Computed values

bare α-Al2O3(0001), surface Al atom (bonded to 3 O, and to F of the adsorbate; 0.6 Å above the adsorbate-free surface's top heavy atom) beside intact adsorbed WF6, coverage 0.73 per nm²
functional: r²SCAN ΔSCF on r²SCAN+rVV10 geometries
remark: its lab check passed, but had no case like this; partly dissociated, with a bond stretched by over 18%; its calibration, in a metal, may not carry over; at best metastable, as a reacted form is lower; a bond of the surface opens
Al 2p3/2 XPS peak position on a binding-energy scale zeroed at the adsorbate-free surface's vacuum level and calibrated with one measured line: 79.45 eV